Simulation summary

crystal; case; theory; remark; distance of closest approach (at 1 eV) [Å]; distance of closest approach (at 3 eV) [Å]; distance of closest approach (at 10 eV) [Å]; distance of closest approach (at 30 eV) [Å]; distance of closest approach (at 100 eV) [Å]
pair of neutral W and Os atoms in vacuum; lowest electronic state found, head-on collision, by centre-of-mass energy; scalar-relativistic LDA; "not checked against measurements; lacks spin-orbit coupling, which matters here"; 1.633; 1.602; 1.521; 1.389; 1.188